r2SCAN+rVV10 gives the reaction Ta-O + H2O → Ta-OH + H-O of one molecule with one Ta-O bond in Ta2O5 in non-crystalline form (in the reaction product formed at one typical 2.05 Å bond, where the attacked Ta had 6 O ligands and the departing O bound 3 Ta at 108° and 124° to that bond) (remark: a learned potential made the glass; other bonds change too; the attacked bond doesn't fully break) a Bader charge on the attacked Ta atom of 2.92 e, a net Bader charge on the departing O of -1.28 e, a net Bader charge on the reacting molecule's O of -1.26 e and a Bader charge on the transferred H atom of 0.65 e.